Simulation summary

Ni5Sn (Cmmm) by N12 => DOS within ~0.4 eV of E_F 1.405 states/eV per atom, highest spin magnetic moment among all atomic sites 0.011 Bohr magnetons
calcium hafnium antimonide CaHfSb (P4/nmm) by HSE06 => volume per atom 26.2 A^3/atom
S₅Se₅Sn₂Ti₃ (P3m1) by rVV10 => lowest zone-center optical phonon frequency (negative if imaginary) -60.53 cm^-1
ordered HfSi₀.₂₅Ge₀.₇₅ (Pm) by PET-OMat-S (machine-learned potential) => bulk modulus K 129 GPa